[GGA-PBE] TiTaRu2 (#225) (remark: doubtful): mean density of states in a window of roughly ±0.2 eV centred on E_F = 0.824 states/eV per atom
[vdW-DF-cx] Ti4AlN5 (#166), O_N (site 1 of 3), 6.67% O: mean density of states in a window of roughly ±0.4 eV centred on E_F = 0.334 states/eV per atom
[GGA-PBE] In4GaAs2Sb3 (R3m), (11-20) surface, 9.0 Å film: mean nearest-neighbour (NN) spacing = 2.697 Å, height difference between the highest and lowest nuclei in the film = 7.821 Å, minimum interatomic distance = 2.502 Å
[GGA-PBEsol] Ti4HgPbC2 (P-6m2), neutral C vacancy, 32-atom cell: average outward relaxation of the first-neighbor shell around the defect = 0.073 Å, maximum atomic displacement in the host lattice = 0.091 Å